Q: What does r²SCAN+rVV10 give for ordered Ba$_{0.5}$Sr$_{1.5}$Pt [C2/m, monoclinic]?
A: The layer height h from lowest to highest nucleus is 3.55 angstrom, the repeat distance per layer in the bulk is 6.97 angstrom and the distance of closest approach between atoms of different layers is 4.50 angstrom.

Task: estimate the r²SCAN+rVV10 result for C$_4$H$_6$FKN$_2$O$_6$S [P$\bar{1}$, triclinic].
Answer: layer height h from lowest to highest nucleus 8.61 angstrom, repeat distance per layer in the bulk 8.18 angstrom and distance of closest approach between atoms of different layers 1.97 angstrom

Task: estimate the r²SCAN+U+rVV10 result for titanous chloride [P3$_1$, trigonal].
Answer: layer height h from lowest to highest nucleus 2.82 angstrom, repeat distance per layer in the bulk 5.85 angstrom and distance of closest approach between atoms of different layers 3.62 angstrom

Task: estimate the r²SCAN+rVV10 result for InTeBr [P2$_1$/c, monoclinic].
Answer: layer height h from lowest to highest nucleus 4.20 angstrom, repeat distance per layer in the bulk 6.53 angstrom and distance of closest approach between atoms of different layers 3.87 angstrom

Q: What does r²SCAN+rVV10 give for germanium(II) sulfide [P4/nmm, tetragonal]?
A: The layer height h from lowest to highest nucleus is 2.41 angstrom, the layer strain upon isolation from the bulk is 0.8 %, the repeat distance per layer in the bulk is 5.62 angstrom and the distance of closest approach between atoms of different layers is 3.21 angstrom.

Q: What does r²SCAN+rVV10 give for YVS$_4$ [P$\bar{1}$, triclinic]?
A: The layer height h from lowest to highest nucleus is 5.18 angstrom, the repeat distance per layer in the bulk is 6.78 angstrom and the distance of closest approach between atoms of different layers is 3.44 angstrom.

Task: estimate the r²SCAN+rVV10 result for GeSeS [P2$_1$/c, monoclinic].
Answer: layer height h from lowest to highest nucleus 3.22 angstrom, repeat distance per layer in the bulk 6.12 angstrom and distance of closest approach between atoms of different layers 3.58 angstrom

Task: estimate the r²SCAN+rVV10 result for LaC [C2/m, monoclinic].
Answer: layer height h from lowest to highest nucleus 2.79 angstrom, layer strain upon isolation from the bulk 0.0 %, repeat distance per layer in the bulk 6.71 angstrom and distance of closest approach between atoms of different layers 4.17 angstrom

Task: estimate the r²SCAN+U+rVV10 result for FeGeF$_4$ [C2/c, monoclinic].
Answer: layer height h from lowest to highest nucleus 4.44 angstrom, repeat distance per layer in the bulk 6.78 angstrom and distance of closest approach between atoms of different layers 3.32 angstrom